Simulation summary

With binary-encounter-Bethe (BEB) theory on Hartree-Fock orbitals with an ωB97M-V threshold, we obtain for gaseous AlMe2(OSiH3) (name: dimethyl(siloxo)aluminium) (remark: this method missed its lab check) a peak total electron-impact ionization cross section of 13.9 Å².
With r²SCAN molecular dynamics, we obtain for one impact of a neutral 35 eV Ar atom on rearranged form of amorphous Al2O3 with F (incident along the normal, aimed at a point 0.1 Å from the middle of the widest gap between the top atoms, on a line that passes 0.39 Å from Al 1.4 Å below the top and 1.55 Å from O 0.9 Å below the top, slab at 0 K) (remark: one trajectory, not a mean; a learned potential made the glass) a greatest recoil energy of any of the slab's F atoms of 0.38 eV.
Calculations on cyclo[C(CH3)N(CH3)SiHN(CH3)]* → SiHN(C(CH3)(NCH3))(CH3)* over the (0001)-oriented Co surface with harmonic transition-state theory on rev-vdW-DF2 (remark: this method missed its lab check on barriers; DFT didn't follow the whole path) yield a log10 of the forward rate constant in s⁻¹ (200 °C) of 10.5, a log10 of the forward rate constant in s⁻¹ (300 °C) of 10.9, a log10 of the forward rate constant in s⁻¹ (400 °C) of 11.2 and a log10 of the backward rate constant in s⁻¹ (300 °C) of 10.0.
With RPBE//r²SCAN+rVV10, we obtain for the reaction O-H* + O-SiH(NMe2)2* → (O)2SiH(NMe2)* + HNMe2 (later ligand exchange; following O-H* + SiH(NMe2)3 → O-SiH(NMe2)2* + HNMe2; the grafted Si is bonded to one O of the surface) on hydroxylated HfO2(-111) of the monoclinic phase, with 2.3 terminal and 2.3 bridging OH groups per nm² (cell area 1.31 nm²) (remark: not checked against measurements; other bonds change too) a reaction energy (to the separated products) of -0.02 eV.
With r²SCAN-D4/SMD//B3LYP-D4, we obtain for the Ge-Ge bond oxidation by aqueous H2SO5 in wet etching of germanium (modeled as a Ge(GeH3)2(OH)-GeH3 cluster) (extra explicit H2O: 3, etchant: 1 M and preassociated, oxidation: single-step) (remark: this method missed its lab check; the change with temperature is unreliable; B3LYP-D4 and ωB97M-V disagree, so the saddle may be misplaced; ωB97M-V's barriers for Ge and SiGe are far above those from measured etch rates) a log10 of the Eyring rate per bond in s⁻¹ (80 °C, 1 mol/L of preassociated etchant) of 3.4 and a log10 of the Eyring rate per bond in s⁻¹ (130 °C, 1 mol/L of preassociated etchant) of 3.4.
With HISS, we obtain for Cu on Si's site in 3C-SiC [F-43m] (net spin 3 μB at charge 0 and 2 μB at charge -1) (remark: the spin is unsure; such values missed their lab check) a vertical emission energy if radiative (electron capture at charge 0) of 0.82 eV, a vertical photoionization energy (electron release from charge -1) of 1.41 eV, a vertical emission energy if radiative (hole capture at charge -1) of 1.34 eV and a vertical photoionization energy (hole release from charge 0) of 1.94 eV.
With G0W0@ωB97X-D3(BJ)//ωB97X-D3(BJ), we obtain for gaseous RuHCl3 (name: trichlorohydridoruthenium) (remark: not checked against measurements; a ground state's spin is unsure) a binding energy of occupied level 1 (counted from the highest, with levels of like energy grouped) of 9.8 eV, a binding energy of occupied level 2 (counted from the highest, with levels of like energy grouped) of 11.9 eV, a binding energy of occupied level 3 (counted from the highest, with levels of like energy grouped) of 12.6 eV, a binding energy of occupied level 4 (counted from the highest, with levels of like energy grouped) of 13.3 eV, a binding energy of occupied level 5 (counted from the highest, with levels of like energy grouped) of 13.4 eV and a binding energy of occupied level 6 (counted from the highest, with levels of like energy grouped) of 14.4 eV.
With r2SCAN, we obtain for bismuth replacing calcium in fluorite CaF2 a unpaired electrons (charge +3) of 0.0, a unpaired electrons (charge +2) of 1, a unpaired electrons (charge +1) of 0.0, a unpaired electrons (charge -1) of 0.0, a unpaired electrons (charge -2) of 1 and a unpaired electrons (charge -3) of 0.0.